r²SCAN+rVV10 run on C adatom on Au(100) finished: nearest-neighbor Au distance at the lowest-energy site = 2.14 angstrom, adatom height at the lowest-energy site, relative to the outermost atom of the clean surface = 0.16 angstrom, Bader charge at the preferred adsorption site = -0.46 e, absolute Hirshfeld spin moment of the adatom at its most stable site = 0.00 Bohr magnetons